DFT results

compound & system & theory & remark & result \\
\hline
beta-NiAl & $\mathrm{Ru_{Ni}}$ & PBEsol & not checked against measurements & triply degenerate eigenvalue of the elastic dipole tensor (> 0 for dilatation of the crystal) 3.9 eV \\
diamond cubic Si & $\mathrm{Ru_{i}}$, most stable configuration of each charge state & r²SCAN & - & principal value of the isotropic elastic dipole tensor, P, for q = 0 (positive = expansive) 1.3 eV \\
B1 MgO & $\mathrm{Pt_{Mg}}$, most stable configuration of each charge state & DD-r2SCAN & not checked against measurements & one third of the trace of the isotropic elastic dipole tensor, Tr(P)/3, in the +2 charge state with the Fermi energy at the valence-band edge (positive if the defect expands the lattice) 5.1 eV \\
zinc-blende SiGe & $\mathrm{Hf_{i}}$, ordered alloy, lowest-energy configuration along the migration path & PBEsol & not checked against measurements & one third of the trace of the isotropic elastic dipole tensor, Tr(P)/3, in the +1 charge state with the Fermi energy at the valence-band edge (positive if the defect expands the lattice) 7.9 eV \\